(110)-oriented face-centered cubic Ti surface, film thickness 8.6 Å
functional: PBE
density of states within about 0.2 eV of the Fermi energy: 1.435 states/eV per atom

(11-20)-oriented CoAg surface (R-3m), film thickness 5.3 Å
functional: PBEsol
density of states within about 0.2 eV of the Fermi energy: 1.169 states/eV per atom
spin polarization P close to the Fermi level: -69.73 %
largest local magnetic moment (spin contribution): 1.878 μB

Nb2CN (P3m1), (11-20) surface, 9.8 Å film
functional: PBE
density of states within about 0.2 eV of the Fermi energy: 0.555 states/eV per atom

T′-La2CuO4 (I4/mmm), (100) surface, 6.0 Å film
functional: PBE
remark: doubtful
density of states within about 0.2 eV of the Fermi energy: 0.217 states/eV per atom

(001)-oriented B33 ZrNi surface (Cmcm), film thickness 8.1 Å
functional: PW91
density of states within about 0.2 eV of the Fermi energy: 0.931 states/eV per atom

2H-LaBr$_2$ (P6$_3$/mmc), nanosheet, 2L
functional: LDA
density of states within about 0.2 eV of the Fermi energy: 1.432 states/eV per atom

HfTaSe4 (C2/m), sheet, 4 layers
functional: LDA
density of states within about 0.2 eV of the Fermi energy: 0.352 states/eV per atom

Pt2GeSi (Pmn21), (100) surface, 7.3 Å film
functional: PBEsol
density of states within about 0.2 eV of the Fermi energy: 0.410 states/eV per atom